Computed values

According to PBE, the (010) surface of TaNbAsP (space group Imm2) (3.4 Å film) has an ionization potential of 4.86 eV.
According to r2SCAN, a two-dimensional (2D) nanosheet of GeTe (germanium(II) telluride) has an ionization potential of 4.27 eV.
According to HSE06@PBE, the (001) surface plane of zincospiroffite (Zn2Te3O8) (11.5 Å thin film) has an ionization potential of 7.03 eV.
At the rev-vdW-DF2 level, beta-trisilicon tetranitride (0001) (5.8 Å thin film) shows an ionization potential of 6.36 eV.
At the PBE level, Cd2Zn3S3Te2 (11-20) (space group R3m, #160) (8.4 Å thin film) shows an ionization potential of 5.40 eV.
At the HSE06@PBE level, the (110) surface plane of gallium aluminum nitride (GaAlN2) (space group P4/mmm, #123) (4.1 Å thin film) shows an ionization potential of 5.16 eV.
According to PBE, BaSrHfZrO6 (100) (space group I-4, #82) (8.8 Å thin film) has an ionization potential of 5.73 eV.
At the LDA level, a two-dimensional (2D) nanosheet of Zn2PBr (space group P3m1, #156) (layer count 1) (remark: doubtful) shows an ionization potential of 4.47 eV.